Simulation summary

DFT (r2SCAN) run on BaPbSi2O6 (Cmcm) finished: field gradient Vzz (Ba) = -9.68 ×10²¹ V/m², field gradient's asymmetry (Ba) = 0.08, quadrupole coupling size (Ba) = 55.3 MHz, highest NQR line (Ba) = 27.7 MHz, field gradient Vzz (Pb) = -10.4 ×10²¹ V/m², field gradient's asymmetry (Pb) = 0.03